Computed values

* α-Al2O3 (space group R-3c), Nb on Al's site, charge 0, spin 1, about C3 symmetry, nucleus: Al with 6 O at 1.84 to 1.97 Å, 2.86 Å from the atom with the most spin, mean of 3 alike: DD-PBE0 on HSE06 geometries e²qQ/h of ²⁷Al -2.19 MHz, spin-up minus spin-down electron count in the atom's Voronoi cell 0.004 electrons
* 2H-aluminum nitride, K_Al center, charge -1, spin 1/2, about Cs symmetry, nucleus: Al with 4 N at 1.87 to 1.91 Å, 1.91 Å from the atom with the most spin: hybrid DFT (HSE06) e²qQ/h of ²⁷Al 7.28 MHz, asymmetry of the EFG tensor 0.01, spin-up minus spin-down electron count in the atom's Voronoi cell 0.002 electrons, local s-channel spin population (PAW-sphere projection) -0.002 electrons, p-orbital spin population in the atom's PAW sphere -0.005 electrons, integrated d spin density inside the atomic PAW sphere 0.004 electrons